r²SCAN+rVV10 predicts that Pca2₁ Hf0.5Zr0.5O2 with 6.25% Ga on cation sites, compensated by vacancies on 1.56% of O sites (in-plane lattice fixed to the polar phase's (111) plane at +2% biaxial strain, most stable orientation of this phase, one Hf15Zr15Ga2O63 special quasirandom structure) (remark: not checked against measurements) has a smallest pseudocubic lattice constant of 5.059 Å, a b_pc (a_pc ≤ b_pc ≤ c_pc) of 5.086 Å and a longest pseudocubic axis of 5.295 Å.
r²SCAN+rVV10 gives a free-standing (111) slab of cubic (Fm-3m) ZrO2 with 5 cation layers (adsorbate density 4 H2O/45 Å² on each face) (remark: not checked against measurements; the film left that phase as it relaxed, and what it became depends on the search) a surface relaxation of the metal-layer spacing d_1,2 compared with the bulk crystal (first layer outermost, mean of both surfaces) of 4.2 % and a surface relaxation of the metal-layer spacing d_2,3 compared with the bulk crystal (first layer outermost, mean of both surfaces) of 3.2 %.